Calculated properties

Q: What does HSE06 on r²SCAN geometries give for a Ga atom (bonded to 4 O; 3.65 Å from the defect) at an O vacancy (charge 0; the missing O was bonded to 1 In and 2 Ga; nearest metals Ga at 1.5 Å, Ga at 1.7 Å, In at 2.4 Å, In at 3.2 Å and Ga at 3.6 Å) in a-InGaZnO4 model prepared by cooling at 3 K/ps (remark: such values missed their lab check; a learned potential made the glass)?
A: The quadrupole coupling C_Q of ⁷¹Ga is 13.5 MHz.

Q: What does LAK on r²SCAN geometries give for a Ga atom (bonded to 4 O; 3.91 Å from the defect) at interstitial H (charge -1; as a hydroxyl; nearest metals Zn at 2.5 Å, Zn at 2.6 Å, Zn at 2.7 Å, Zn at 3.0 Å and Zn at 3.0 Å) in amorphous GaZnO_x (Ga/Zn = 1/5) (remark: such values missed their lab check; a learned potential made the glass; it may ionize in a larger cell; metals trap two of the electrons, and in HSE06 such forms are almost never as stable as charge +1)?
A: The quadrupole coupling C_Q of ⁷¹Ga is 10.4 MHz.

Task: estimate the LAK on r²SCAN geometries result for a Ga atom (bonded to 4 O; 3.93 Å from the defect) at an O vacancy (charge 0; the missing O was bonded to 3 Ga; nearest metals Ga at 1.6 Å, Ga at 1.6 Å, Ga at 2.3 Å, Ga at 3.3 Å and Ga at 3.7 Å) in amorphous Ga-Zn oxide (Ga:Zn = 5:1) (remark: such values missed their lab check; a learned potential made the glass).
Answer: quadrupole coupling C_Q of ⁷¹Ga 16.3 MHz

Q: What does HSE06 on r²SCAN geometries give for a Ga atom (bonded to 4 O; 3.66 Å from the defect) at interstitial H (charge +1; as a hydroxyl; nearest metals In at 2.4 Å, In at 2.5 Å, Ga at 2.6 Å, In at 2.8 Å and In at 3.0 Å) in a-In–Ga–Zn–O with cation ratio In:Ga:Zn = 2:1:1 (remark: such values missed their lab check; a learned potential made the glass)?
A: The quadrupole coupling C_Q of ⁷¹Ga is 22.6 MHz.

Q: What does LAK on r²SCAN geometries give for a Ga atom (neighbours O at 1.79, 1.89 and 1.90 Å; H at 1.62 Å; nearest metal Zn at 3.10 Å; 1.62 Å from the defect) at an O vacancy holding two H (charge 0; as two H on metals; the missing O was bonded to 1 Ga and 3 Zn; nearest metals Ga at 1.9 Å, Zn at 2.0 Å, Zn at 2.0 Å, Zn at 2.3 Å and Ga at 3.4 Å) in amorphous In-Ga-Zn oxide (In:Ga:Zn = 1:3:6) (remark: such values missed their lab check; a learned potential made the glass; the sign means little, as η is near 1)?
A: The quadrupole coupling C_Q of ⁷¹Ga is -14.5 MHz and the field-gradient asymmetry η is 0.94.

Q: What does r2SCAN give for a Ga atom (bonded to 5 O; to 4 O without the defect; 2.35 Å from the defect) at interstitial H (charge +1; as a hydroxyl; nearest metals Ga at 2.4 Å, Zn at 2.6 Å, In at 2.6 Å, Ga at 2.7 Å and Zn at 2.9 Å) in a-In–Ga–Zn–O with cation ratio In:Ga:Zn = 1:3:2 (remark: such values missed their lab check; a learned potential made the glass)?
A: The quadrupole coupling C_Q of ⁷¹Ga is -12.4 MHz and the field-gradient asymmetry η is 0.82.

Task: estimate the LAK on r²SCAN geometries result for a Ga atom (bonded to 4 O; to 5 O without the defect; 3.19 Å from the defect) at interstitial H (charge -1; as H on metal; nearest metals Ga at 1.7 Å, Ga at 1.8 Å, Ga at 2.6 Å, Ga at 3.2 Å and Ga at 3.4 Å) in non-crystalline Ga2O3 (remark: such values missed their lab check; a learned potential made the glass; usually not the lowest form at this charge; the sign means little, as η is near 1).
Answer: quadrupole coupling C_Q of ⁷¹Ga 18.3 MHz

Task: estimate the HSE06 on r²SCAN geometries result for a Ga atom (bonded to 5 O; 3.49 Å from the defect) at an O vacancy (charge 0; the missing O was bonded to 1 In and 2 Ga; nearest metals In at 1.4 Å, Ga at 2.0 Å, Ga at 2.5 Å, Zn at 3.5 Å and Ga at 3.5 Å) in amorphous In-Ga-Zn oxide (In:Ga:Zn = 2:3:1) (remark: such values missed their lab check; a learned potential made the glass).
Answer: quadrupole coupling C_Q of ⁷¹Ga -21.5 MHz

Q: What does HSE06 on r²SCAN geometries give for a Ga atom (bonded to 5 O; to 4 O without the defect; 3.26 Å from the defect) at an O vacancy (charge +2; the missing O was bonded to 3 Ga; nearest metals Ga at 2.5 Å, Ga at 2.7 Å, Ga at 3.3 Å, Zn at 3.3 Å and Zn at 3.4 Å) in a-In–Ga–Zn–O with cation ratio In:Ga:Zn = 1:2:1 (remark: such values missed their lab check; a learned potential made the glass; includes a lasting rearrangement of the glass)?
A: The quadrupole coupling C_Q of ⁷¹Ga is 23.6 MHz.

Task: estimate the LAK on r²SCAN geometries result for a Ga atom (bonded to 4 O; to 5 O without the defect; 2.37 Å from the defect) at an O vacancy holding two H (charge +2; as one H on metal and a hydroxyl; the missing O was bonded to 2 In, 1 Ga and 1 Zn; nearest metals Zn at 1.9 Å, In at 2.2 Å, Ga at 2.4 Å, In at 2.6 Å and Zn at 3.2 Å) in a-In–Ga–Zn–O with cation ratio In:Ga:Zn = 2:1:2 (remark: such values missed their lab check; a learned potential made the glass).
Answer: quadrupole coupling C_Q of ⁷¹Ga -25.0 MHz

Q: What does LAK on r²SCAN geometries give for a Ga atom (bonded to 5 O; 2.70 Å from the defect) at interstitial H (charge -1; as a hydroxyl; nearest metals Ga at 2.4 Å, In at 2.4 Å, Ga at 2.4 Å, In at 2.7 Å and Ga at 2.7 Å) in amorphous InGaO_x (In/Ga = 2/1) (remark: such values missed their lab check; a learned potential made the glass; the structure isn't a minimum in HSE06; metals trap two of the electrons, and in HSE06 such forms are almost never as stable as charge +1)?
A: The quadrupole coupling C_Q of ⁷¹Ga is -24.7 MHz.

Q: What does LAK on r²SCAN geometries give for a Ga atom (bonded to 4 O; 3.80 Å from the defect) at interstitial H (charge +1; as a hydroxyl; nearest metals In at 2.6 Å, In at 2.8 Å, In at 2.9 Å, In at 3.0 Å and Ga at 3.1 Å) in a-In–Ga–Zn–O with cation ratio In:Ga:Zn = 2:2:1 (remark: such values missed their lab check; a learned potential made the glass)?
A: The quadrupole coupling C_Q of ⁷¹Ga is 19.1 MHz.